- α-cristobalite SiO2(101) with 4.9 single silanols per nm², band of the O-H stretch of weakly hydrogen-bonded OH bonded to Si (the lower in wavenumber of 2 such; 4 modes per cell) at the reacting site after the step O-MoOCl3* + NH3 → O-MoOCl2(NH2)* + HCl (earlier: MoOCl4 binds at O-H and loses Cl as HCl), 1.6 nm² cell: rev-vdW-DF2 (remark: the product may have lower forms) mean internuclear distance r of the bonds taking part in the stretch 0.980 Å
- (0001)-oriented α-Al₂O₃ with a bare surface, band of the antisymmetric N-C stretch of CH3 bonded to N (the lower in wavenumber of 2 such; one mode per cell) at the reacting site after the step SiMe2(NMe2)2 → SiMe2(NMe2)* + NMe2*, 1.4 nm² per periodic cell: r²SCAN+rVV10 (remark: other bonds also changed, which the equation doesn't show; the product may have lower forms) mean internuclear distance r of the bonds taking part in the stretch 1.492 Å, interatomic force constant along the bond axis, from the Cartesian Hessian 16.2 eV/Å², relative weight of the specified vibration in the band 67 %
- pristine Mo(110) slab, band of the symmetric Mo-O stretch of O bonded to C and two Mo (mixed with the symmetric Mo-C stretch of C bonded to three Mo, O and W; one mode per cell) at the reacting site after the step W(CO)6 → W(CO)5* + CO*, 1.1 nm² per periodic cell: r²SCAN+rVV10 (remark: the product may have lower forms) mean internuclear distance r of the bonds taking part in the stretch 2.151 Å, interatomic force constant along the bond axis, from the Cartesian Hessian 7.1 eV/Å², relative weight of the specified vibration in the band 54 %
- bare Ir(111), band of the C-H stretch of CH bonded to two C and Ir (2 modes per cell) at the reacting site after the step Pt(MeCp)Me3 → Pt(MeCp)Me2* + Me*, 1.0 nm² cell: PBEsol (remark: other bonds also changed, which the equation doesn't show; the product may have lower forms) mean internuclear distance r of the bonds taking part in the stretch 1.107 Å
- HfO₂ (amorphous, surface OH: 6.7 nm⁻²), band of the O-H stretch of hydrogen-bonded OH bonded to Hf (one mode per cell) at the reacting site before the step O-H* + HfCl4 → O-HfCl3* + HCl, 1.2 nm² per periodic cell: rev-vdW-DF2 (remark: one small patch, and a learned potential made the glass) mean internuclear distance r of the bonds taking part in the stretch 0.981 Å
- InGaZnO₄ (amorphous, surface OH: 6.9 nm⁻²), band of the O-H stretch of weakly hydrogen-bonded OH bonded to Ga (one mode per cell) at the reacting site before the step O-H* + O-ZnEt* → (O)2Zn* + C2H6 (earlier: ZnEt2 binds at O-H and loses Et as C2H6), 1.2 nm² per periodic cell: rev-vdW-DF2 (remark: one small patch, and a learned potential made the glass) mean internuclear distance r of the bonds taking part in the stretch 0.974 Å
- β-Si3N4(0001) with 6.0 NH2 and 6.0 NH per nm², band of the C-C stretch of CH3 bonded to C (the 3rd highest in wavenumber of 3 such; 2 modes per cell) at the reacting site after the step N-H* + Mo(NtBu)2(NMe2)2 → N-Mo(NtBu)2(NMe2)* + HNMe2, 1.5 nm² cell: rev-vdW-DF2 (remark: the product may have lower forms) mean internuclear distance r of the bonds taking part in the stretch 1.539 Å
- clean p(2×2)-reconstructed Si(100) surface with asymmetric dimers, band of the C-C stretch of CH3 bonded to C (mixed with the rock of CH3 bonded to C; the highest in wavenumber of 3 such; 3 modes per cell) at the reacting site after the step Hf(NEtMe)4 → Hf(NEtMe)3* + NEtMe*, 1.2 nm² per periodic cell: r²SCAN+rVV10 (remark: the product may have lower forms) mean internuclear distance r of the bonds taking part in the stretch 1.521 Å, interatomic force constant along the bond axis, from the Cartesian Hessian 18.1 eV/Å², relative weight of the specified vibration in the band 38 %
- pristine β-Ga₂O₃(010), band of the Mo-O stretch of O bonded to two Ga and Mo (mixed with the Ga-O stretch of O bonded to two Ga and Mo; skeletal bend at Ga bonded to five O; one mode per cell) at the reacting site after the step MoO2Cl2 → MoO2Cl* + Cl*, 1.4 nm² per periodic cell: PBEsol (remark: other bonds also changed, which the equation doesn't show; the product may have lower forms) mean internuclear distance r of the bonds taking part in the stretch 1.941 Å